Simulation summary

Crystal, System, Functional, Remark, "Change in the vacuum level from the unmodified surface, with potentials aligned deep in the slab [eV]"
"Ge(111), with one H on each top Ge atom, after replacing 2.4 H per nm² by Cl", 1.25 nm² cell, RPBE//r2SCAN+rVV10, r2SCAN+rVV10 missed its lab check on level shifts, 0.82
"bare GaN(10-10) following hydrogen adsorption, 8.1 × 10¹⁴ cm⁻² H added", A = 0.99 nm² per surface cell, r2SCAN+rVV10, -, -0.08